Simulation summary

Crystal; Space group; Case; Functional; Volume per atom [Å³/atom]
SnP; #36; -; SevenNet-0+D3(BJ) (machine-learned potential); 26.0
LaIrGa5; #123; -; GGA-PBEsol; 19.0
NbRuFeIn; #216; (001) biaxial strain, ε = -1.5%; MACE-MPA-0 (machine-learned potential); 15.4
Ga3Al2P4As; #160; (0001) biaxial strain, ε = +0.5%; GFN1-xTB (tight binding); 22.4